With r²SCAN on HSE06 geometries, we obtain for Mg on In's site next to N on O's site in bixbyite In2O3 (space group Ia-3) (charge +1, spin 1/2, on the In site with 6 O at a mean 2.19 Å, about C1 symmetry, nucleus: In with 5 O at 2.16 to 2.20 Å and 1 N at 2.27 Å, 2.27 Å from the atom with the most spin) (remark: the isotropic part lacks core polarization) an indium-115 isotropic HFC constant of -135 MHz and an axial hyperfine parameter b for indium-115 (with A∥ = a + 2b) of 3.12 MHz.
Calculations on Se on P's site next to a vacancy of P in zinc-blende InP (space group F-43m) (charge +1, spin 1/2, about C1 symmetry, nucleus: In with 3 P at 2.55 to 2.60 Å and 1 In at 3.14 Å, with the most spin) with HSE (remark: this charge is never the stable one; the isotropic part lacks core polarization) yield an indium-115 isotropic HFC constant of 1494 MHz and an axial hyperfine parameter b for indium-115 (with A∥ = a + 2b) of 73.0 MHz.